* iron(III) sulfide (Fe2S3) (No. 167), +1.5% strain applied along the [0001] axis: DFT-PBEsol cell parameter a 5.741 Å, lattice parameter c 13.92 Å, density 5.213 g/cm³, ⟨dNN⟩ 2.215 Å, shortest S nearest-neighbour distance 2.215 Å, maximum first-shell bond length around sulfur 2.236 Å; vs measured: unstrained Fe2S3 (phase not stated): density 4.3 g/cm³ (given as specific gravity)